Compound  Space group  Case  Functional  Formation energy [eV atom⁻¹]  experiment
sodium iron oxide NaFe₂O₄  P-1  -  r2SCAN+U+rVV10  -1.6  -
sulvanite-type copper vanadium selenide  -  -  r²SCAN  -0.6  -
Mo3Si2  P4/mbm  no spin  GGA-PBE  -0.3  -
Lu-Rh-In-Sn compound Lu₃Rh₂In₃Sn  P-6  -  GGA-PBE  -0.7  -
radium thorium titanium oxide Ra₂ThTiO₆  Fm-3m  -  r2SCANh  -3.4  -
tin hexathiohypodiphosphate  P-1  -  r2SCAN+rVV10  -0.4  -
copper scandium tungsten oxide CuScW₂O₈  C2/c  -  HSE  -2.3  -
Ca2GeSiN4  I-4  -  r2SCANh  -1.1  -
copper vanadium telluride  P-43m  -  GGA-PBE  -0.2  -
Gd2O3  R-3c  -  GGA-PBE  -3.4  Gd2O3 (cubic, Ia-3): formation enthalpy = -1826.9 kJ/mol (298 K)
potassium tetrahydridoborate  Pm-3n  -  r²SCAN  -0.4  KBH4 (Fm-3m): formation enthalpy = -227.4 kJ/mol (298 K)
radium bismuth manganese fluoride Ra₃BiMnF₅  P4/nmm  -  r2SCAN+U  -3.2  -
potassium chromium manganese phosphide K₃CrMn₂P₃  C2/m  -  r²SCAN  -0.6  -
selenium(II) iodide  P4₂/mnm  -  optB86b-vdW  0.1  -
lutetium gold selenide LuAuSe₂  Pnma  -  r2SCAN+rVV10  -1.2  -
iridium indium silicide Ir₃In₃Si₄  Im-3m  -  GGA-PBE  -0.4  -
rubidium vanadium bromide Rb₃V₂Br₉  P6₃/mmc  -  r2SCAN+U+rVV10  -1.5  -
Ba₅In₄Te₄S₇  Imm2  -  r2SCAN+rVV10  -1.6  -
Gd-Ag-Cd compound GdAg₂Cd₄  I4/mmm  -  r²SCAN  -0.2  -
BaCuInP2  I-4m2  -  r2SCAN+rVV10  -0.7  -
MgCrAs2  P-3m1  -  r²SCAN  -0.5  -
monolithium phosphate  P4₂cm  -  r2SCAN+D4  -1.9  LiH2PO4 (Pna21): formation enthalpy = -1586.6 kJ/mol (298 K)
magnesium bromate  R-3  -  r²SCAN  -0.5  -
samarium cadmium germanide Sm₂CdGe₂  P4/mbm  -  GGA-PBE  -0.7  -
Sr₂Ni₂GeN  Immm  -  GGA-PBEsol  -0.6  -
lanthanum gallium germanide La₄Ga₉Ge  Amm2  -  r²SCAN  -0.7  -
Cu₂AlS₂Cl  I-4m2  -  r2SCAN+rVV10  -0.8  -
Sc-Ni-Pt compound Sc₃NiPt₃  R-3  -  r²SCAN  -1.1  -
zinc fluorozirconate  R-3  -  r²SCAN  -3.5  -
lead fluosilicate  F-43m  -  GGA-PBE  -2.9  -
cesium ruthenium oxide CsRuO₃  P-6m2  -  r2SCAN+rVV10  -1.4  -
Na₂AcCmPo₄  I-4m2  -  r²SCAN  -1.3  -